Relaxed structures from a DFT study of Pd on Ga's site in InGaAs2 (P-4m2)

They can include metastable forms and reference structures, such as a clean host or a free molecule. Learned potentials proposed many of the starting structures, and made any amorphous part.

A periodic cell (As128Ga63In64Pd, charge -1), relaxed in DD-r2SCAN (8% exact exchange):
256
Lattice="-16.578 0 11.8196 16.578 0 11.8196 0 16.578 -11.8196" pbc="T T T"
As -0.005 14.471 -10.216
As 2.072 16.496 -7.684
As -2.108 16.573 -7.513
In 0.048 16.571 -6.027
In 4.095 16.571 -6.027
In 0.004 8.267 -5.892
In -0.005 12.42 -5.909
In -4.158 16.567 -5.912
As 0.005 14.524 -4.359
As 4.138 14.524 -4.359
As 0.009 6.202 -4.282
As -4.148 10.359 -4.318
As -0.003 10.35 -4.311
As 4.146 10.351 -4.311
As -8.299 14.511 -4.3
As -4.151 14.498 -4.318
As 8.294 14.498 -4.318
Ga -6.217 10.361 -2.955
Ga -2.077 10.36 -2.956
Ga 2.072 10.356 -2.951
Ga -6.216 14.502 -2.953
Ga -2.06 14.512 -2.983
Ga 2.071 14.508 -2.99
Ga 6.203 14.512 -2.983
Ga 10.359 14.502 -2.953
Ga -2.066 6.204 -2.927
Ga 2.072 6.188 -2.893
Ga -10.369 14.519 -2.927
As -2.081 8.295 -1.592
As 2.072 8.293 -1.579
As -6.215 12.431 -1.591
As -2.068 12.443 -1.609
As 2.072 12.443 -1.61
As 6.211 12.443 -1.609
As -6.207 16.576 -1.599
As 10.35 16.576 -1.599
In -4.149 8.293 0.006
In -0.011 8.302 0.002
In 4.155 8.302 0.002
In 8.293 8.293 0.006
In -12.423 12.42 0.002
In -8.285 12.429 0.006
In -4.136 12.44 -0.005
In 0.001 12.447 -0.011
In 4.142 12.447 -0.011
In 8.279 12.44 -0.005
In 12.428 12.429 0.006
In -8.276 16.574 -0.001
In 12.419 16.574 -0.001
In -0.007 0.049 0.118
In -0.007 4.095 0.118
In 4.15 4.095 0.118
As -4.244 2.072 1.581
As -8.306 6.208 1.588
As -4.158 6.221 1.596
As 8.301 6.221 1.596
As -0.005 6.252 1.603
As 4.148 6.252 1.603
As -12.435 10.339 1.592
As -8.293 10.352 1.596
As -4.142 10.37 1.596
As 0 10.384 1.592
As 4.143 10.384 1.592
As 8.285 10.37 1.596
As 12.436 10.352 1.596
As -12.43 14.471 1.603
As -8.277 14.502 1.596
As -4.129 14.514 1.588
As 0.005 14.522 1.584
As 4.138 14.522 1.584
As 8.272 14.514 1.588
As 12.42 14.502 1.596
As -0.083 2.072 1.774
As 4.226 2.072 1.774
Ga -2.199 2.072 2.942
Pd 2.072 2.072 2.956
Ga -6.232 6.212 2.951
Ga -2.08 6.224 2.955
Ga 6.223 6.224 2.955
Ga 2.072 6.343 2.968
Ga -10.367 10.346 2.959
Ga -6.217 10.361 2.955
Ga -2.068 10.376 2.959
Ga 2.072 10.426 2.956
Ga 6.211 10.376 2.959
Ga 10.361 10.361 2.955
Ga -14.506 14.38 2.968
Ga -10.355 14.498 2.955
Ga -6.203 14.511 2.951
Ga -2.061 14.518 2.955
Ga 2.071 14.538 2.955
Ga 6.204 14.518 2.955
Ga 10.346 14.511 2.951
Ga 14.498 14.498 2.955
As 2.072 4.227 4.136
As -6.24 4.144 4.318
As -2.108 4.149 4.307
As 6.251 4.149 4.307
As -10.37 8.273 4.323
As -6.226 8.286 4.314
As -2.077 8.302 4.314
As 6.22 8.302 4.314
As 10.369 8.286 4.314
As 2.072 8.388 4.329
As -14.506 12.334 4.329
As -10.358 12.421 4.314
As -6.209 12.437 4.314
As -2.065 12.449 4.323
As 6.208 12.449 4.323
As 10.352 12.437 4.314
As 14.501 12.421 4.314
As 2.072 12.483 4.325
As -10.327 16.573 4.307
In 0.048 4.151 5.793
In 4.095 4.151 5.793
In -8.303 0.002 5.921
In -12.441 4.134 5.937
In -8.303 4.143 5.921
In 12.446 4.143 5.921
In -4.158 4.155 5.908
In 8.302 4.155 5.908
In -12.439 8.267 5.928
In -8.296 8.28 5.915
In -4.149 8.293 5.904
In -0.005 8.303 5.911
In 4.148 8.303 5.911
In 8.292 8.293 5.904
In 12.439 8.28 5.915
In -12.43 12.42 5.911
In -8.286 12.429 5.904
In -4.139 12.443 5.915
In 8.282 12.443 5.915
In 12.429 12.429 5.904
In 0.004 12.456 5.928
In 4.14 12.456 5.928
In -8.276 16.567 5.908
As 0.018 2.072 7.409
As 4.125 2.072 7.409
As -12.443 2.072 7.544
As -8.299 2.072 7.52
As -4.149 2.072 7.489
As 8.292 2.072 7.489
As 12.442 2.072 7.52
As -12.444 6.202 7.538
As -8.299 6.212 7.519
As -4.151 6.225 7.502
As 0.005 6.198 7.46
As 4.138 6.198 7.46
As 8.294 6.225 7.502
As 12.442 6.212 7.519
As -8.287 10.359 7.501
As -4.148 10.364 7.501
As -0.003 10.372 7.509
As 4.146 10.372 7.509
As 8.291 10.364 7.501
As -4.136 14.511 7.519
As 0.009 14.52 7.538
As 4.134 14.52 7.538
Ga -2.044 2.072 8.804
Ga 2.072 2.072 8.794
Ga 6.188 2.072 8.804
Ga -2.06 6.21 8.837
Ga 2.072 6.214 8.829
Ga 6.203 6.21 8.837
Ga -14.506 2.072 8.935
Ga -10.364 2.072 8.9
Ga -6.212 2.072 8.861
Ga 10.355 2.072 8.861
Ga 14.507 2.072 8.9
Ga -10.369 6.204 8.893
Ga -6.216 6.22 8.866
Ga 10.359 6.22 8.867
Ga -10.358 10.36 8.863
Ga -6.217 10.361 8.865
Ga -2.077 10.362 8.863
Ga 2.072 10.367 8.868
Ga 6.22 10.362 8.863
Ga -2.066 14.519 8.893
Ga 2.071 14.534 8.926
As -2.059 0.01 10.192
As 2.071 0.009 10.185
As 6.202 0.01 10.192
As -6.207 4.147 10.221
As -2.059 4.134 10.192
As 2.072 4.135 10.185
As 6.202 4.134 10.192
As 10.35 4.147 10.221
As -10.354 8.295 10.228
As -6.215 8.292 10.228
As -2.068 8.279 10.211
As 2.072 8.28 10.21
As 6.211 8.279 10.211
As 10.358 8.292 10.229
As -6.22 12.431 10.228
As -2.081 12.427 10.228
As 2.072 12.43 10.241
As 6.224 12.427 10.228
As -10.38 0.006 10.269
As -14.506 4.126 10.321
As -10.38 4.139 10.269
As 14.523 4.139 10.269
In -4.123 0.004 11.802
In 0.009 0.007 11.793
In 4.134 0.007 11.793
In 8.266 0.004 11.802
In -8.276 4.149 11.819
In -4.123 4.14 11.802
In 0.009 4.138 11.793
In 4.134 4.138 11.793
In 8.266 4.14 11.802
In 12.419 4.148 11.819
In -4.136 8.283 11.814
In 0.001 8.275 11.809
In 4.142 8.275 11.809
In 8.279 8.283 11.814
In -0.012 12.42 11.821
In -12.428 0.049 11.937
As -8.191 2.072 13.401
As -4.096 2.072 13.404
As 0.015 2.072 13.4
As 4.128 2.072 13.4
As 8.239 2.072 13.404
As -4.129 6.208 13.407
As 0.005 6.2 13.403
As 4.138 6.2 13.403
As 0 10.339 13.411
Ga -10.236 2.072 14.761
Ga -6.152 2.072 14.773
Ga -2.041 2.072 14.775
Ga 2.072 2.072 14.775
Ga 6.184 2.072 14.775
Ga 10.296 2.072 14.774
Ga -6.203 6.212 14.77
Ga -2.061 6.204 14.775
Ga 2.072 6.185 14.774
Ga 6.204 6.204 14.775
Ga -2.068 10.346 14.779
Ga 2.071 10.296 14.776
As -6.195 0.001 16.138
As -2.057 0.006 16.146
As 2.071 0.016 16.149
As 6.2 0.006 16.146
As 10.338 0.001 16.138
As -6.195 4.144 16.138
As -2.057 4.139 16.146
As 2.072 4.129 16.149
As 6.2 4.139 16.146
As 2.071 8.24 16.145
As -2.065 8.273 16.142
In -4.132 0.002 17.74
In 0.006 0.01 17.756
In 4.137 0.01 17.756
In 0.006 4.134 17.756
As 0.008 2.072 19.364
As -2.055 0.006 22.089
As 2.072 0.018 22.141

A periodic cell (As128Ga63In64Pd, charge +1), relaxed in r2SCAN:
256
Lattice="-16.6121 0 11.8449 16.6121 0 11.8449 0 16.6121 -11.8449" pbc="T T T"
As -0.002 14.496 -10.245
As 2.076 16.491 -7.67
As -2.084 16.598 -7.525
In 0.03 16.6 -5.976
In 4.121 16.6 -5.976
In -0.008 12.439 -5.924
In -4.162 16.605 -5.916
As 0.005 6.222 -4.311
As -4.156 10.38 -4.327
As -0.004 10.372 -4.32
As 4.155 10.372 -4.32
As -8.318 14.543 -4.31
As -4.16 14.53 -4.325
As 0.008 14.534 -4.347
As 4.143 14.534 -4.347
As 8.312 14.53 -4.325
Ga -2.081 10.385 -2.966
Ga 2.076 10.385 -2.963
Ga -6.237 14.533 -2.957
Ga -2.077 14.543 -2.977
Ga 2.076 14.534 -2.973
Ga 6.228 14.543 -2.977
Ga 10.389 14.533 -2.957
Ga -2.061 6.226 -2.941
Ga 2.076 6.229 -2.94
Ga -10.399 14.539 -2.941
As -2.086 8.314 -1.599
As 2.076 8.314 -1.595
As -6.228 12.457 -1.598
As -2.073 12.467 -1.611
As 2.076 12.464 -1.605
As 6.225 12.467 -1.611
In -4.155 4.158 0.009
In -4.159 8.312 0.002
In -0.008 8.331 -0.01
In 4.16 8.331 -0.01
In 8.31 8.312 0.002
In -8.302 12.453 0.002
In -4.148 12.464 -0.005
In -0.002 12.472 -0.008
In 4.154 12.472 -0.008
In 8.3 12.464 -0.005
In 12.454 12.453 0.002
In -8.306 16.607 0.009
In 12.457 16.607 0.009
In 0.022 0.01 0.074
In 0.022 4.143 0.074
In 4.13 4.143 0.074
As -4.151 2.076 1.599
As -8.316 6.225 1.593
As -4.162 6.236 1.6
As 8.314 6.236 1.6
As -0.002 6.269 1.6
As 4.154 6.269 1.6
As -12.459 10.362 1.595
As -8.308 10.376 1.598
As -4.153 10.389 1.598
As -0.002 10.403 1.596
As 4.153 10.403 1.596
As 8.304 10.389 1.598
As 12.46 10.376 1.598
As -12.458 14.496 1.6
As -8.299 14.529 1.6
As -4.145 14.54 1.593
As 0.002 14.547 1.592
As 4.15 14.547 1.592
As 8.296 14.54 1.593
As 12.45 14.529 1.6
As 0.057 2.076 1.711
As 4.094 2.076 1.711
Ga -6.235 2.076 2.972
Ga -2.087 2.076 2.994
Ga 6.239 2.076 2.994
Ga -6.24 6.231 2.959
Ga -2.081 6.249 2.956
Ga 6.233 6.249 2.956
Ga 2.076 6.385 2.962
Ga -10.385 10.37 2.96
Ga -6.23 10.383 2.961
Ga -2.076 10.395 2.96
Ga 6.228 10.395 2.96
Ga 10.382 10.383 2.961
Ga 2.076 10.451 2.955
Ga -14.536 14.38 2.962
Ga -10.379 14.516 2.956
Ga -6.22 14.534 2.959
Ga -2.071 14.542 2.959
Ga 6.222 14.542 2.959
Ga 10.372 14.534 2.959
Ga 14.531 14.516 2.956
Ga 2.076 14.562 2.958
Pd 2.076 2.076 3.15
As 2.076 4.274 4.175
As -6.236 4.154 4.325
As -2.084 4.168 4.32
As 6.236 4.168 4.32
As -10.386 8.295 4.326
As -6.238 8.304 4.324
As -2.083 8.318 4.323
As 6.234 8.318 4.323
As 10.39 8.304 4.324
As 2.076 8.413 4.34
As -14.536 12.352 4.34
As -10.378 12.447 4.323
As 14.53 12.447 4.323
As -6.222 12.461 4.324
As -2.074 12.47 4.326
As 2.076 12.504 4.33
As 6.226 12.47 4.326
As 10.374 12.461 4.324
As -10.376 16.598 4.32
In -8.315 0.002 5.933
In -12.462 4.147 5.934
In -8.315 4.151 5.933
In -4.162 4.16 5.929
In 0.03 4.166 5.869
In 4.121 4.166 5.869
In 8.314 4.16 5.929
In 12.467 4.151 5.933
In -12.46 8.295 5.927
In -8.314 8.299 5.928
In -4.16 8.311 5.918
In -0.008 8.326 5.921
In 4.16 8.326 5.921
In 8.312 8.311 5.918
In 12.466 8.299 5.928
In -12.452 12.439 5.921
In -8.301 12.454 5.918
In -4.146 12.466 5.928
In 0 12.47 5.927
In 4.152 12.47 5.927
In 8.298 12.466 5.928
In 12.452 12.454 5.918
In -8.298 16.606 5.929
As -12.466 2.076 7.54
As -8.319 2.076 7.536
As -4.158 2.076 7.514
As 0.019 2.076 7.461
As 4.133 2.076 7.461
As 8.309 2.076 7.514
As 12.47 2.076 7.536
As -12.465 6.222 7.534
As -8.318 6.223 7.535
As -4.16 6.235 7.52
As 0.008 6.231 7.498
As 4.143 6.231 7.498
As 8.312 6.235 7.52
As 12.47 6.222 7.535
As -8.304 10.38 7.518
As -4.157 10.385 7.518
As -0.004 10.393 7.525
As 4.155 10.393 7.525
As 8.308 10.385 7.518
As -4.142 14.543 7.535
As 0.005 14.543 7.534
As 4.147 14.543 7.534
Ga -14.536 2.076 8.916
Ga -10.398 2.077 8.911
Ga -6.236 2.076 8.889
Ga -2.065 2.076 8.851
Ga 2.076 2.076 8.855
Ga 6.216 2.076 8.851
Ga 10.387 2.076 8.889
Ga 14.549 2.076 8.911
Ga -10.399 6.227 8.904
Ga -6.237 6.232 8.888
Ga -2.077 6.223 8.868
Ga 2.076 6.231 8.872
Ga 6.228 6.223 8.868
Ga 10.389 6.232 8.888
Ga -10.379 10.385 8.879
Ga -6.23 10.383 8.882
Ga -2.081 10.38 8.879
Ga 2.076 10.38 8.882
Ga 6.233 10.38 8.879
Ga 10.382 10.383 8.882
Ga -2.061 14.539 8.904
Ga 2.076 14.537 8.904
As -6.229 0 10.248
As -2.069 0.008 10.226
As 2.076 0.005 10.226
As 6.221 0.008 10.226
As 10.381 0 10.248
As -2.069 4.145 10.226
As 2.076 4.148 10.226
As 6.221 4.145 10.226
As -6.229 4.153 10.248
As 10.381 4.153 10.248
As -10.375 8.314 10.246
As -6.228 8.308 10.246
As -2.073 8.298 10.234
As 2.076 8.301 10.24
As 6.225 8.298 10.234
As 10.379 8.308 10.246
As -6.233 12.457 10.246
As -2.086 12.451 10.246
As 2.076 12.451 10.249
As 6.237 12.451 10.246
As -10.402 0.007 10.284
As -10.402 4.146 10.284
As 14.554 4.146 10.284
As -14.536 4.152 10.282
In -4.144 0.003 11.838
In 0.004 0.005 11.833
In 4.148 0.005 11.833
In 8.296 0.003 11.838
In 0.004 4.148 11.833
In 4.148 4.148 11.833
In -4.144 4.15 11.838
In 8.296 4.15 11.838
In -4.148 8.301 11.84
In -0.002 8.293 11.837
In 4.154 8.293 11.837
In 8.3 8.301 11.84
In -0.008 12.434 11.835
In 4.16 12.434 11.835
In -12.483 0.01 11.919
In -8.306 4.158 11.854
As -8.31 2.076 13.444
As -4.153 2.076 13.44
As 0 2.077 13.438
As 4.152 2.076 13.438
As 8.304 2.076 13.44
As -4.145 6.225 13.438
As 0.002 6.218 13.437
As 4.15 6.218 13.437
As -0.002 10.362 13.44
Ga -6.226 2.077 14.817
Ga -2.073 2.077 14.81
Ga 2.076 2.076 14.808
Ga 6.225 2.076 14.81
Ga -6.22 6.231 14.804
Ga -2.071 6.223 14.804
Ga 2.076 6.203 14.803
Ga 6.222 6.223 14.804
Ga 2.076 10.314 14.799
Ga -2.076 10.37 14.805
As -6.224 -0.002 16.17
As -2.073 0.003 16.172
As 2.076 0.013 16.175
As 6.225 0.003 16.172
As 10.376 -0.002 16.17
As -2.073 4.15 16.172
As 2.076 4.14 16.175
As 6.225 4.15 16.172
As -6.224 4.154 16.17
As -2.074 8.295 16.17
As 2.076 8.261 16.174
In -4.145 0.002 17.778
In 0.001 0.006 17.779
In 4.151 0.006 17.779
In 0.001 4.147 17.779
In 0 8.295 17.772
As 0.005 2.076 19.385
As -2.058 0.007 22.129
As 2.076 0.001 22.126

A periodic cell (As128Ga63In64Pd, net moment 1 μB), relaxed in r2SCAN:
256
Lattice="-16.6121 0 11.8449 16.6121 0 11.8449 0 16.6121 -11.8449" pbc="T T T"
As -0.003 14.499 -10.243
As 2.076 16.484 -7.663
As -2.095 16.603 -7.528
In 0.032 16.6 -5.997
In 4.12 16.6 -5.997
In -0.007 12.442 -5.923
In -4.163 16.606 -5.922
As 0.006 14.54 -4.352
As 4.146 14.54 -4.352
As 0.006 6.219 -4.303
As -4.157 10.38 -4.327
As -0.004 10.371 -4.32
As 4.155 10.371 -4.32
As -8.318 14.543 -4.31
As -4.16 14.531 -4.326
As 8.312 14.531 -4.326
Ga -6.23 10.383 -2.962
Ga -2.082 10.383 -2.964
Ga 2.076 10.381 -2.961
Ga -6.233 14.534 -2.959
Ga -2.073 14.542 -2.981
Ga 2.076 14.536 -2.981
Ga 6.225 14.542 -2.981
Ga 10.385 14.534 -2.959
Ga -2.065 6.221 -2.938
Ga 2.076 6.217 -2.927
Ga -10.395 14.544 -2.938
As -2.086 8.312 -1.598
As 2.076 8.312 -1.591
As -6.228 12.457 -1.598
As -2.074 12.467 -1.611
As 2.076 12.465 -1.608
As 6.226 12.467 -1.611
In -4.159 4.156 0.004
In -4.158 8.31 0.004
In -0.01 8.326 -0.006
In 4.162 8.326 -0.006
In 8.31 8.31 0.004
In -8.302 12.455 0.004
In -4.148 12.464 -0.005
In -0.001 12.473 -0.009
In 4.153 12.473 -0.009
In 8.299 12.464 -0.005
In 12.454 12.455 0.004
In -8.301 16.609 0.004
In 12.453 16.609 0.004
In 0.014 0.027 0.088
In 0.014 4.126 0.088
In 4.138 4.126 0.088
As -4.182 2.077 1.596
As -8.317 6.223 1.593
As -4.162 6.234 1.6
As 8.314 6.234 1.6
As -0.003 6.267 1.602
As 4.155 6.267 1.602
As -12.459 10.362 1.595
As -8.308 10.376 1.599
As -4.152 10.389 1.599
As -0.001 10.404 1.595
As 4.153 10.403 1.595
As 8.304 10.389 1.599
As 12.46 10.376 1.599
As -12.457 14.499 1.602
As -8.298 14.531 1.6
As -4.143 14.542 1.592
As 0.003 14.549 1.59
As 4.149 14.549 1.591
As 8.295 14.542 1.593
As 12.45 14.531 1.6
As 0.026 2.076 1.738
As 4.126 2.076 1.738
Ga -2.114 2.076 2.968
Ga -6.241 6.228 2.958
Ga -2.081 6.243 2.958
Ga 6.233 6.242 2.958
Ga 2.076 6.381 2.962
Ga -10.386 10.369 2.962
Ga -6.23 10.383 2.962
Ga -2.075 10.396 2.962
Ga 6.227 10.396 2.962
Ga 10.382 10.383 2.962
Ga 2.076 10.452 2.958
Ga -14.536 14.384 2.962
Ga -10.379 14.523 2.958
Ga -6.219 14.538 2.958
Ga -2.069 14.545 2.959
Ga 6.221 14.545 2.96
Ga 10.371 14.538 2.958
Ga 14.531 14.523 2.959
Ga 2.076 14.565 2.959
Pd 2.076 2.076 3.154
As 2.076 4.281 4.182
As -6.243 4.153 4.326
As -2.095 4.162 4.317
As 6.247 4.162 4.317
As -10.388 8.293 4.327
As -6.238 8.303 4.323
As -2.082 8.318 4.322
As 6.234 8.318 4.322
As 10.39 8.303 4.323
As 2.076 8.413 4.34
As -14.536 12.352 4.34
As -10.378 12.447 4.322
As 14.53 12.447 4.322
As -6.222 12.462 4.323
As -2.072 12.472 4.327
As 2.076 12.507 4.331
As 6.224 12.472 4.327
As 10.374 12.462 4.323
As -10.365 16.603 4.317
In 0.032 4.165 5.848
In 4.12 4.165 5.847
In -8.317 0.003 5.932
In -12.463 4.145 5.938
In -8.317 4.15 5.932
In 12.468 4.15 5.932
In -4.163 4.16 5.923
In 8.315 4.16 5.923
In -16.611 8.29 5.932
In -12.461 8.29 5.932
In -8.313 8.297 5.928
In -4.159 8.31 5.918
In -0.007 8.324 5.922
In 4.159 8.324 5.922
In 8.311 8.31 5.918
In 12.465 8.297 5.928
In -12.453 12.442 5.922
In -8.301 12.455 5.918
In -4.147 12.468 5.928
In 0.001 12.475 5.932
In 4.151 12.475 5.932
In 8.299 12.468 5.928
In 12.453 12.455 5.918
In -8.297 16.606 5.923
As 0.018 2.076 7.448
As 4.134 2.077 7.448
As -12.466 2.076 7.547
As -8.318 2.076 7.537
As -4.158 2.076 7.511
As 8.31 2.076 7.511
As 12.47 2.076 7.537
As -12.466 6.219 7.541
As -8.318 6.222 7.535
As -4.16 6.234 7.518
As 0.006 6.225 7.493
As 4.146 6.225 7.493
As 8.312 6.234 7.518
As 12.469 6.222 7.535
As -8.304 10.38 7.518
As -4.156 10.385 7.518
As -0.004 10.394 7.525
As 4.155 10.394 7.525
As 8.308 10.385 7.518
As -4.143 14.543 7.535
As 0.006 14.546 7.541
As 4.146 14.546 7.541
Ga -2.059 2.076 8.839
Ga 2.076 2.076 8.838
Ga 6.21 2.076 8.839
Ga -14.536 2.076 8.928
Ga -10.393 2.076 8.914
Ga -6.231 2.076 8.884
Ga 10.383 2.076 8.884
Ga 14.544 2.077 8.914
Ga -10.395 6.221 8.907
Ga -6.233 6.231 8.886
Ga -2.073 6.223 8.864
Ga 2.076 6.229 8.863
Ga 6.225 6.223 8.864
Ga 10.385 6.231 8.886
Ga -10.379 10.383 8.88
Ga -6.23 10.383 8.883
Ga -2.082 10.382 8.88
Ga 2.076 10.384 8.884
Ga 6.233 10.382 8.88
Ga -2.065 14.544 8.907
Ga 2.076 14.548 8.918
As -6.226 0 10.246
As -2.067 0.009 10.221
As 2.076 0.007 10.218
As 6.219 0.009 10.221
As 10.378 0 10.246
As -2.067 4.144 10.221
As 2.076 4.146 10.218
As 6.219 4.144 10.221
As -6.226 4.153 10.246
As 10.378 4.153 10.246
As -10.375 8.312 10.246
As -6.228 8.308 10.247
As -2.074 8.298 10.234
As 2.076 8.3 10.236
As 6.226 8.298 10.234
As 10.38 8.308 10.247
As -6.232 12.457 10.247
As -2.086 12.453 10.247
As 6.237 12.453 10.246
As -10.404 0.007 10.288
As -14.536 4.145 10.302
As -10.404 4.146 10.288
As 14.556 4.146 10.288
As 2.076 12.453 10.253
In -4.14 0.004 11.833
In 0.005 0.006 11.827
In 4.147 0.006 11.827
In 8.292 0.004 11.833
In -4.14 4.149 11.833
In 0.005 4.147 11.827
In 4.147 4.147 11.827
In 8.292 4.149 11.833
In -8.301 4.156 11.849
In -4.148 8.301 11.84
In -0.001 8.293 11.836
In 4.153 8.293 11.836
In 8.299 8.301 11.84
In -0.01 12.439 11.839
In 4.162 12.439 11.839
In -12.474 0.027 11.933
As -8.278 2.076 13.441
As -4.137 2.076 13.438
As 0.005 2.076 13.434
As 4.147 2.076 13.434
As 8.289 2.076 13.438
As -4.143 6.223 13.437
As 0.003 6.216 13.435
As 4.149 6.216 13.435
As -0.001 10.362 13.44
Ga -10.346 2.076 14.813
Ga -6.208 2.076 14.81
Ga -2.065 2.076 14.806
Ga 2.076 2.076 14.805
Ga 6.217 2.076 14.807
Ga 10.36 2.076 14.81
Ga -6.219 6.228 14.803
Ga -2.069 6.22 14.804
Ga 2.076 6.2 14.804
Ga 6.221 6.22 14.804
Ga 2.076 10.313 14.803
Ga -2.075 10.369 14.807
As -6.218 0 16.171
As -2.069 0.004 16.174
As 2.076 0.014 16.177
As 6.221 0.004 16.174
As 10.369 0 16.171
As -2.069 4.149 16.174
As 2.076 4.139 16.177
As 6.221 4.149 16.174
As -6.218 4.153 16.171
As -2.072 8.293 16.172
As 2.076 8.258 16.176
In -4.144 0.003 17.777
In 0.003 0.008 17.783
In 4.149 0.008 17.783
In 0.003 4.145 17.783
As 0.006 2.076 19.392
As -2.057 0.007 22.132
As 2.076 0.008 22.147
